DFT results

GFN1-xTB (tight binding) predicts that Ga2Al5As7 (space group C2) (C2 order with 52% unlike pairs) has an E_rel (reference: C2 ordering, 48% unlike pairs) of -1.521 meV per atom.